Calculated properties

Calculations on a surface Cu atom (bonded to 9 Cu, and to I of the adsorbate; 0.1 Å above the adsorbate-free surface's top heavy atom) beside intact adsorbed HI on pristine copper (111) substrate (adsorbate coverage of 1.14 per nm²) with r2SCAN ΔSCF on r2SCAN+rVV10 geometries (remark: its lab check passed, but had no case like this; at best metastable, as a reacted form is lower) yield a core-level Cu 2p3/2 binding energy (from the Fermi level, calibrated to one measured line) of 932.74 eV, a core-level Cu 2p3/2 binding-energy shift (relative to the substrate's own line) of -0.06 eV, an initial-state part of the Cu 2p3/2 shift (relative to the substrate's own line) of -0.12 eV and a final-state (screening) part of the Cu 2p3/2 shift (relative to the substrate's own line) of 0.06 eV.